First-principles data

crystal; case; method; remark; excess stress per face along the cell's 5.06 Å edge (positive if tensile) [N/m]; excess stress per face perpendicular to the cell's 5.06 Å edge (positive if tensile) [N/m]; magnitude of the shear excess stress per face along the cell's 5.06 Å edge [N/m]
a free-standing (101) film of 8 cation layers cut from polar orthorhombic (Pca21) ZrO2; polar axis c, with 2 × (F⁻ added on the positive face and O replaced by F on the negative face) per 37 Å² cell; r2SCAN+rVV10; "not checked against measurements; includes the effect of the field from its faces' net charge"; 1.36; 3.52; 1.53